Al2Hf3 in P42/mnm by r²SCAN → E_f -0.38 eV/atom
Hf5Sb4 in I4/m by GGA-PBEsol → E_f -0.45 eV/atom
LaPd3Sn in Imma by GGA-PBEsol → E_f -0.68 eV/atom
AlLuSi in Cmcm by optB88-vdW (remark: doubtful: it includes the strain energy of another functional's geometry) → E_f -0.57 eV/atom
MnCo5 in P4/mmm by HSE (remark: doubtful: it includes the strain energy of another functional's geometry) → E_f 0.07 eV/atom
Cu8Ga6Ni in R-3 by r²SCAN → E_f -0.08 eV/atom
Hf2PtS2Te4 in Cm by rev-vdW-DF2 → E_f -0.82 eV/atom
Ba3HfZrO7 in Cmcm by MACE-MPA-0 (machine-learned potential) → E_f -3.33 eV/atom